Simulation summary

4H-SiC, boron–fluorine defect pair (B_{C}–F_{i}), 4H polytype, charge +2, Cs symmetry, local vibrational mode: the 2nd highest of 2, an asymmetric Si-B-Si stretch by r²SCAN => ν_harm 1026 cm-1, harmonic wavenumber ν̃ after ¹¹B → ¹⁰B isotope substitution of the defect boron atom 1063 cm-1